[PBE] In2GaAlAs2N2 in Pm: average DOS within approximately ±0.4 eV of the Fermi level = 0.093 states/eV per atom, In2GaAlN4–In2GaAlAs4 mixing energy (Pm endmembers as reference) = 146.4 meV per atom
[LDA] MgO2Pd(10-10) slab in R-3m, rhombohedral, 4.4 Å film: average DOS within approximately ±0.2 eV of the Fermi level = 0.699 states/eV per atom
[PBE] Al5InGa2P2As6 in Pm: mean atomic volume = 23.9 Å^3/atom
[optB88-vdW] AlTlS2 in P63/mmc, In substituting for Al, 1 in 8 (remark: doubtful: it includes the strain energy of another functional's geometry): substitution energy = 1.67 eV